Simulation summary

RPBE run on FeBr2, 2D slab finished: work function φ = 5.2 eV
r²SCAN run on ZnCo in P-6m2, +2.25% equibiaxial strain in (0001), other strain components zero finished: density of states within about 0.2 eV of the Fermi energy = 0.674 states/eV per atom, average Fermi velocity = 4.156 10⁵ m/s, spin polarization near EF = -61.96 %, largest local magnetic moment (spin contribution) = 1.848 μ_B